First-principles data

tetragonal AlGa₄Fe₂ (P4/mbm) by r2SCAN → formation enthalpy -0.06 eV atom⁻¹
CdOI2 (C2/c) by r2SCAN+rVV10 → formation enthalpy -0.64 eV atom⁻¹
Nb2S5 (P21/m) by r2SCAN+rVV10 → formation enthalpy -1.05 eV atom⁻¹
monoclinic Sr₅BaAs₃ (C2/c) by r2SCAN → formation enthalpy -1.11 eV atom⁻¹
triclinic WRuCu₂O₆ (P1) by r2SCAN → formation enthalpy -1.36 eV atom⁻¹
orthorhombic IrFe₃Ba₂As₄ (C222) by PBEsol → formation enthalpy -0.62 eV atom⁻¹
tetragonal CrAlO₄F (P4₁22) by r2SCAN+rVV10 → formation enthalpy -2.50 eV atom⁻¹
trigonal ScCaIO₆ (P-31c) by r2SCAN → formation enthalpy -2.08 eV atom⁻¹
Ag2RhSiSe5 (P-1) by r2SCAN+rVV10 → formation enthalpy -0.36 eV atom⁻¹
triclinic Cu₂FeHf (P-1) by r2SCAN → formation enthalpy -0.14 eV atom⁻¹
monoclinic Hf₅C₂ (Cm) by r2SCAN → formation enthalpy -0.65 eV atom⁻¹
monoclinic Nb₂ThBaRa₄O₁₂ (C2/m), no spin by HSE06 → formation enthalpy -3.00 eV atom⁻¹
Mg2InO4 (Cm) by r2SCAN → formation enthalpy -2.27 eV atom⁻¹
B2 ZnMn (Pm-3m) by r2SCAN → formation enthalpy -0.11 eV atom⁻¹
rhombohedral PtMgSc₃P₅ (R3m) by r2SCAN+rVV10 → formation enthalpy -1.20 eV atom⁻¹
trigonal Ti₂CO₂ (P-3m1) by r2SCAN+rVV10 → formation enthalpy -2.29 eV atom⁻¹